Calculations on C₃I₃N₃ [R3̄c] (under an applied pressure of 3 GPa) with r2SCAN+rVV10 (remark: doubtful) yield a hole eff. mass (directional harmonic avg.) of 2.188 m0.

With AM05, we obtain for K₂NiBr₄ [I4/mmm] (remark: doubtful) a formation enthalpy of -1.2 eV/atom.

Calculations on Ba₂AcLaO₄I₂ [Cm] with DFT (r2SCAN) yield a formation enthalpy of -3.1 eV/atom.

With DFT (PBEsol), we obtain for Zr₃Pd₄Sb₂As₂ [I4̄2m] an effective mass of electrons of 0.27 m0.